α-cristobalite SiO₂(101) with single silanols (one OH per surface Si) at 4.9 per nm², reaction O-Hf(C5H5)(NMe2)2* → O-HfH(C5H5)(NMe2)* + MeN=CH2 (β-hydride elimination; following O-H* + HfCp(NMe2)3 → O-Hf(C5H5)(NMe2)2* + HNMe2; the grafted Hf is bonded to one O of the surface), 1.63 nm² supercell by RPBE//r²SCAN+rVV10 (remark: not checked against measurements; a lower path may exist) -> ΔE‡ 2.03 eV, activation energy of the reverse reaction starting from the adsorbed products 0.77 eV, max(Ej − Ei) over all states i and later states j of the reaction path, including the desorbed state 2.03 eV
H-terminated Si₀.₅Ge₀.₅(100)-(2×1) (one H per dimer atom), reaction Si2H6 → SiH2(SiH3)* + H* (opening one of the surface's Si-Ge bonds), surface cell area 1.22 nm² by ωB97M-V//r²SCAN+rVV10 (remark: r2SCAN+rVV10 missed its lab check on barriers; one random arrangement of the alloy) -> activation energy from the adsorbed state 2.21 eV, transition-state energy relative to the separated reactants 1.71 eV
amorphous Al₂SiO₅ network, reaction Si-O + NH3 → Si-NH2 + H-O of one molecule with one Si-O bond, one site chosen for a low-lying TS, bond length 1.57 Å, attacked Si neighbors: 4 O, leaving O neighbors: 1 Si + 1 Al, Si–O–Al angle: 147° by rev-vdW-DF2 on r²SCAN+rVV10 geometries (remark: barely checked against measurements; a learned potential made the glass; other bonds change too; probably about 0.2 eV too low, to judge by coupled cluster on molecules; the search is unsure in glasses with a metal; includes the molecule's move from another atom, where it may react more easily; the attacked bond doesn't fully break) -> barrier to reaction from the molecule's energetically most favourable state beside the bond 1.40 eV
amorphous Ta₂O₅ surface with an OH density of 4.7 nm⁻², reaction C3H9Si* + H2O → C3H10OSi + H* at a full inhibitor layer of (dimethylamino)trimethylsilane (bound by SiMe3(NMe2) + H* → SiC3H9* + C2H7N; 3.9 per nm²), surface cell area 1.27 nm² by r²SCAN+rVV10 (remark: this method missed its lab check on layers' densities and losses; a higher saddle may lie on the way; one patch of a glass that a learned potential made; the slab has a lower form) -> activation energy from the adsorbed state 1.82 eV, transition-state energy relative to the separated reactants 1.03 eV
H-terminated Si(100)-(2×1), one H per dimer atom, etch step (*Si)2(*SiH)SiH + HF(g) + HF(g) → (*Si)2(*SiH)SiF + HF(g) + H2(g) (HF replacing H, with a second HF as the proton's relay), 1.18 nm² supercell by r²SCAN+rVV10 (remark: this method missed its lab check on barriers) -> activation barrier relative to the adsorbed state 1.17 eV, transition-state energy relative to the separated reactants 0.59 eV, Ea,rev (from the adsorbed products) 2.04 eV
hydroxylated α-Al₂O₃(0001) surface (15.3 bridging OH nm⁻²), reaction O-H* + SiH3(NSi2H6) → O-SiH3* + disilazane (first ligand exchange), 1.37 nm² supercell by r²SCAN+rVV10 (remark: this method missed its lab check on barriers) -> activation barrier relative to the adsorbed state 0.82 eV, transition-state energy relative to the separated reactants 0.24 eV, activation energy of the reverse reaction starting from the adsorbed products 1.48 eV, max(Ej − Ei) over all states i and later states j of the reaction path, including the desorbed state 0.85 eV
Ge(111):Cl with one Cl per top Ge, etch step (*Ge)GeCl3 + HCl(g) → *GeH + GeCl4(g) (HCl breaking the last Ge-Ge back bond; once the site has reacted with 2 HCl), 1.25 nm² supercell by r²SCAN+rVV10 (remark: this method missed its lab check on barriers; a barrierless path may exist; a lower path may exist; includes the strain of a crowded layer; its electronic state is in doubt; other bonds change too) -> activation barrier relative to the adsorbed state 2.46 eV, transition-state energy relative to the separated reactants 2.28 eV, Ea,rev (from the adsorbed products) 4.08 eV, largest cumulative energy rise from any state to a later one on the reaction and desorption pathway 2.46 eV
otherwise H-passivated 4H-SiC(0001̄) surface with bilayer-high steps, reaction SiHCl3(g) → SiHCl2* + Cl* (dissociative adsorption; SiHCl2 goes to the C atom and Cl to the Si atom) at an atom of a step's edge and a top atom bonded to it (bare Si and bare C), 2.62 nm² supercell by rev-vdW-DF2//r²SCAN+rVV10 (remark: r2SCAN+rVV10 missed its lab check on barriers) -> activation barrier relative to the adsorbed state 0.01 eV, transition-state energy relative to the separated reactants -0.44 eV, barrier for the reverse reaction 2.77 eV, overall activation energy, largest rise from any state to a later one 0.01 eV
amorphous Si3N4 with 4.3 NH2 and 4.3 NH per nm², reaction N-H* + PH3 → N-PH2* + H2, 1.16 nm² cell by r²SCAN+rVV10 (remark: this method missed its lab check on barriers; its edge-sharing tetrahedra may be unusually reactive; one patch of a glass that a learned potential made; the slab has a lower form) -> activation energy from the adsorbed state 2.38 eV, transition-state energy relative to the separated reactants 2.04 eV
Cu2O(100) with 5.6 bridging OH per nm² (a model of copper's native oxide), reaction RuCp2 → C10H9Ru* + H* (by C-H scission, and then H2O leaves to the gas, taking the surface's OH with it; RuCp2 = bis(cyclopentadienyl)ruthenium), 1.43 nm² cell by rev-vdW-DF2//r²SCAN+rVV10 (remark: r2SCAN+rVV10 missed its lab check on barriers; a lower path may exist) -> activation energy from the adsorbed state 1.48 eV, transition-state energy relative to the separated reactants 0.82 eV
Mo(110)-(2×1)-O surface (0.5 ML, threefold hollow sites), reaction NH3 → NH2* + H* (dissociative adsorption), 1.12 nm² supercell by r²SCAN+rVV10 (remark: this method missed its lab check on barriers) -> activation barrier relative to the adsorbed state 1.00 eV, transition-state energy relative to the separated reactants -0.19 eV, barrier for the reverse reaction 0.66 eV
amorphous TiO₂ surface with an OH density of 4.1 nm⁻², reaction O-H* + HfCp2Me2 → O-Hf(C5H5)Me2* + CpH (HfCp2Me2 = bis(cyclopentadienyl)dimethylhafnium), surface cell area 1.46 nm² by r²SCAN+rVV10 (remark: this method missed its lab check on barriers; one patch of a glass that a learned potential made) -> activation energy from the adsorbed state 1.16 eV, transition-state energy relative to the separated reactants 0.07 eV